F_O in amorphous In-Ga-Zn-O (In:Ga:Zn = 4:1:1), mean over sites
functional: HSE06 hybrid DFT
remark: a learned potential made the glass; not checked against measurements; the sites that gave a value needn't be typical; some of the neutral vacancies are shallow in r2SCAN, and may ionise in a larger cell
Fermi level, counted upwards from the conduction band minimum, at which the ion takes two electrons and parts into a neutral O vacancy and a distant ion (charge +1): 0.86 eV

F on O's site in amorphous In-Zn oxide (In:Zn = 1:3), at an O site originally bonded to Zn at 2.02 Å, In at 2.11 Å, In at 2.11 Å, In at 2.45 Å
functional: r2SCAN meta-GGA
remark: a learned potential made the glass; not checked against measurements; one site in one model
Fermi level, counted upwards from the conduction band minimum, at which the ion takes two electrons and parts into a neutral O vacancy and a distant ion (charge +1): 1.20 eV